Calculated properties

Compound & Theory & Y–I internuclear separation for the new bond in the first-listed product [angstrom] & MBO of the newly formed Y–I bond in product 1 & First product's Hirshfeld charge on yttrium [e] \\
\hline
vapor-phase conversion of YCl$_3$ and AlI$_3$ into YCl$_2$I and AlClI$_2$ by exchange of ligands & ωB97X-D3(BJ) & 2.77 & 1.07 & 0.80 \\